We ran rev-vdW-DF2//r2SCAN+rVV10 on the reaction Ge2H6(g) → GeH3* + GeH3* (dissociative adsorption; the two halves go to facing atoms of two dimer rows) at whichever two nearby dimer atoms give the lowest path (bare Si and bare Si) on adsorbate-free Si(001)-(2×1) strained biaxially by −1.5% in the surface plane (2.29 nm² simulation cell) (remark: not checked against measurements; a state with two lone dangling bonds may have a lower, spin-polarized form) and found that its E(product) − E(separated reactants) is -1.72 eV.

When breakdown of CoO(CH2CHCH2) already adsorbed on cobalt (0001) into CoO* and CH2CHCH2* is calculated with RPBE//rev-vdW-DF2 (remark: this method puts whole depositions too far uphill), the reaction energy at infinite separation of the adsorbed species is 0.41 eV.